Compound  Symmetry  Functional  Remark  Energy of formation [eV/atom]
Ti$_{2}$AuAl  I4/mmm  SCAN+rVV10  -  -0.64
Li$_{2}$Cd$_{2}$PSb  R3m  DFT-LDA  doubtful: it includes the strain energy of another functional's geometry  -0.40